DFT results

With HSE, we obtain for a neutral titanium-on-niobium antisite defect (Ti(Nb)) (next to 4 Nb and 10 Ti) in Ti5Nb5Mo2 (C2/m, No. 12) (36-atom host supercell) a density of electronic states g(E) within roughly 0.4 eV on either side of the Fermi level of 1.033 states/eV per atom. With HSE, we obtain for the (010) Na5InO4 surface (Pmmn, No. 59) (t_film = 7.6 Å) a calculated bandgap of 2.58 eV. With r²SCAN, we obtain for a hafnium-for-tantalum substitution (Hf(Ta)) (site 1 of 2) in 1T'-TaTe2 (C2/m, No. 12) (1 out of 9) (remark: doubtful: it includes the strain energy of another functional's geometry) a substitution energy of -1.10 eV. With GGA-PBEsol, we obtain for Zr2Pt2GaBi (I-42d, No. 122) a ΔH_f of -0.88 eV per atom. With HSE, we obtain for ZrNbNi2Ge4 (P4mm, No. 99) a magnetization M of 0.18 μB/atom. With r2SCAN+SOC, we obtain for a neutral Pd-on-La antisite in LaPdIn (P31m) (27-atom cell, from the pure elements) (remark: doubtful: it includes the strain energy of another functional's geometry) an energy of formation of 2.24 eV. Calculations on SrO3 (Aea2, No. 41) with r2SCAN+D3(BJ) yield a cell volume per atom of 14.1 A^3/atom. Calculations on S substituting for As (next to 1 Al and 3 Ga) in GaAl5As3Sb3 (P3m1) (1 in 12) with DFT-LDA (remark: doubtful: the moment doesn't fit the electron count, so bands are partly filled on this k-mesh) yield a total magnetization of the cell of 0.543 μB and a largest atomic spin magnetic moment of 0.093 μB.